When Ge-for-Si substitution at the abrupt interface of SiO2 with (001)-oriented Si (areal density 1.69 × 10¹⁴ cm⁻²) is calculated with DFT-r2SCAN (remark: an idealized interface; this method failed its lab check), the solute segregation energy ΔE_seg referenced to a bulk-like site in Si is -0.06 eV and the ΔV_dopant (electron energy, SiO2 − Si) is -0.02 eV.
When Bi-for-Si substitution at the TiSi2(311)/Si(111) interface, TiSi2 in the C54 phase (areal density 0.43 × 10¹⁴ cm⁻²) is calculated with DFT-r2SCAN (remark: the contact is strongly strained; an idealized interface; this method failed its lab check), the solute segregation energy ΔE_seg referenced to a bulk-like site in Si is -1.11 eV and the ΔE_seg from C54-TiSi2 is -1.29 eV.
We ran DFT-r2SCAN on F as an interstitial at the interface of Ge on Si(001) (0.84×10¹⁴ per cm²) and found that its solute segregation energy ΔE_seg referenced to a bulk-like site in Si is -0.30 eV and its solute segregation energy ΔE_seg referenced to a bulk-like site in Ge is -0.04 eV.
We ran DFT-HSE06 on Sb substituting for Si at the Sc3Si5(11-20)/Si(001) interface (areal density 1.12 × 10¹⁴ cm⁻²) (remark: an idealized interface; the same calculation in r2SCAN failed its lab check) and found that its solute segregation energy ΔE_seg referenced to a bulk-like site in Si is -1.56 eV, its interface segregation energy with respect to a bulk-like site in Sc3Si5 is -0.46 eV, its impurity energy in bulk Sc3Si5 relative to bulk silicon is -1.09 eV and its change in the conduction-band Schottky barrier with dopant segregation (doped − undoped) is -0.03 eV.
We ran DFT-HSE06 on CoSi2/Si(001) contact with the sevenfold interface structure and As dopant atoms on interfacial Si sites (areal density 1.69 × 10¹⁴ cm⁻²) (remark: the contact is strongly strained; the reference site may not be converged; an idealized interface; the same calculation in r2SCAN failed its lab check) and found that its solute segregation energy ΔE_seg referenced to a bulk-like site in Si is -0.68 eV, its interface segregation energy with respect to a bulk-like site in CoSi2 is -0.66 eV and its impurity energy in bulk CoSi2 relative to bulk silicon is -0.02 eV.
We ran DFT-HSE06 on Al substituting for Si at the PtSi(001)/Si(001) interface (areal density 0.84 × 10¹⁴ cm⁻²) (remark: an idealized interface; the same calculation in r2SCAN failed its lab check) and found that its solute segregation energy ΔE_seg referenced to a bulk-like site in Si is -2.23 eV, its interface segregation energy with respect to a bulk-like site in PtSi is 0.18 eV, its impurity energy in bulk PtSi relative to bulk silicon is -2.40 eV and its change in the conduction-band Schottky barrier with dopant segregation (doped − undoped) is -0.15 eV.
We ran DFT-r2SCAN on phosphorus substituting for nitrogen at the Pt(001)/GaN(0001) interface (areal density 0.71 × 10¹⁴ cm⁻²) (remark: an idealized interface; this method failed its lab check on Si and Ge) and found that its interface segregation energy with respect to a bulk-like site in GaN is -2.27 eV.
When Si substituting for Ga or In at the In0.25Ga0.75As/GaAs(001) interface (areal density 1.56 × 10¹⁴ cm⁻²) is calculated with DFT-r2SCAN, the interface segregation energy with respect to a bulk-like site in GaAs is -0.06 eV, the interface segregation energy with respect to a bulk-like site in In0.25Ga0.75As is 0.03 eV and the solute energy within In0.25Ga0.75As referenced to that within GaAs is -0.09 eV.